* Cu6Zn5In [Cmmm]: r2SCAN CIELAB lightness L* 75, colour parameter a* 10, colour coordinate b* -6, chroma (C*ab) 12
* MnRuRhSb [F4̄3m]: r2SCAN CIELAB lightness L* 72, colour parameter a* 2, colour coordinate b* -1, chroma (C*ab) 2
* YScPtGa [Amm2]: r2SCAN CIELAB lightness L* 78, colour parameter a* 0.00, colour coordinate b* 13, chroma (C*ab) 13
* BaAg₂Zn [R3m]: r2SCAN CIELAB lightness L* 84, colour parameter a* -1, colour coordinate b* 6, chroma (C*ab) 6
* ScMoB2 [Pmc21]: r2SCAN CIELAB lightness L* 73, colour parameter a* 4, colour coordinate b* 0.00, chroma (C*ab) 4
* ZrMnCu4 [F-43m]: r2SCAN CIELAB lightness L* 80, colour parameter a* 0.00, colour coordinate b* 5, chroma (C*ab) 5
* Y₈SiSe₄S₃ [R3̄m]: r2SCAN CIELAB lightness L* 59, colour parameter a* 8, colour coordinate b* 9, chroma (C*ab) 12
* Sc₆CoBi₂ [P6̄2m]: r2SCAN CIELAB lightness L* 72, colour parameter a* 3, colour coordinate b* 1, chroma (C*ab) 3
* Sc₃IrGa₃ [C2/m]: r2SCAN CIELAB lightness L* 76, colour parameter a* 0.00, colour coordinate b* 5, chroma (C*ab) 5
* RuAgZn₂ [P4/mmm]: r2SCAN CIELAB lightness L* 73, colour parameter a* 5, colour coordinate b* 3, chroma (C*ab) 5
* VFeRu [P-3m1]: r2SCAN CIELAB lightness L* 81, colour parameter a* -1, colour coordinate b* 0.00, chroma (C*ab) 1
* K₂TeCl₅ [Cmcm]: r2SCAN+rVV10 CIELAB lightness L* 64, colour parameter a* -7, colour coordinate b* 40, chroma (C*ab) 40